Computed values

## ordered Hg0.5Zn0.5Te(010) surface (Pmc21, No. 26), HgTe-terminated, with Zn beneath
r2SCAN+rVV10 results
Te surface-atom displacement along the outward normal, referenced to the slab center: 0.24 angstrom
Hg surface-atom displacement along the outward normal, referenced to the slab center: -0.64 angstrom

## Sr3LaRhO6 (R-3c), (10-11) surface, ending in half a plane of Rh over O, from the bulk band edges
HSE06 results
ionization potential: 4.89 eV

## LaPdGe2(010) surface (Cmcm, No. 63), La-terminated, with Ge beneath
r2SCAN results
workfunction: 2.19 eV

## MgO, Sc-Sc pair (Sc(Mg)–Sc(Mg))
HSE06 results
remark: shallow levels aren't counted
maximum stable charge: 2 e
lowest stable net charge: 0 e

## CaCu5-type SrCu5(10-11) surface (P6/mmm, No. 191), SrCu2-terminated, with Cu beneath
r2SCAN results
workfunction: 2.60 eV

## ZnMnCl4 (P2/m, No. 10)
r2SCAN+U+rVV10 results
layer thickness d (between outermost atomic centres): 2.78 angstrom
lattice strain on going from bulk to free-standing monolayer: 0.0 %
center-to-center distance between adjacent layers in the bulk: 5.81 angstrom
minimum interlayer atom–atom distance: 3.64 angstrom

## PaCCl (C2/m)
r2SCAN+rVV10 results
exfoliation energy: 16.2 meV Å⁻²
E_exfol/atom: 35 meV per atom
monolayer work function: 4.06 eV
layer thickness d (between outermost atomic centres): 6.37 angstrom
lattice strain on going from bulk to free-standing monolayer: 0.0 %

## Ti3Sn7O20 (Cmmm, No. 65), Cr on the Sn site, 4l site at (0, 0.5, 0.1)
r2SCAN with HSE06 band edges results
charge-state transition level (+1/+2) referenced to the VBM: 0.51 eV
charge-state transition level (+1/+2) under the CBM: 3.20 eV
charge-state transition level (0/+1) referenced to the VBM: 1.19 eV
charge-state transition level (0/+1) under the CBM: 2.52 eV
charge-state transition level (-1/0) referenced to the VBM: 1.74 eV
charge-state transition level (-1/0) under the CBM: 1.97 eV

## diamond (C), P substitutional
HSE06 results
charge-state transition level (0/+1) referenced to the VBM: 4.82 eV
charge-state transition level (0/+1) under the CBM: 0.49 eV
experiment: C (diamond, Fd-3m): defect level below the conduction band = 0.6 eV (for P, donor, approximate), defect level below the conduction band = 0.57 eV (for P, donor, approximate)

## GaAl2N3 (Cc, No. 9), missing Al atom, on the 4a site, fractional coordinates 0, 0.25, 0.5
r2SCAN with HSE06 band edges results
charge-state transition level (-3/-2) referenced to the VBM: 3.39 eV
charge-state transition level (-3/-2) under the CBM: 1.18 eV

## InSb(P2O7)2(100) surface (Pna21, No. 33), O-terminated, with O, half a layer of O and O beneath
r2SCAN results
O surface-atom displacement along the outward normal, referenced to the slab center: -0.05 angstrom

## MgZn2(AsO4)2 (P21/c, No. 14), F on the O site, at (0.28, 0.64, 0.46), Wyckoff 4e, for the growth condition that minimizes the defect's E_f
r2SCAN with HSE06 band edges results
defect formation energy at the valence band maximum (q = +1): -1.60 eV
defect formation energy at the valence band maximum (q = 0): 2.14 eV
defect formation energy at the valence band maximum (q = -1): 5.38 eV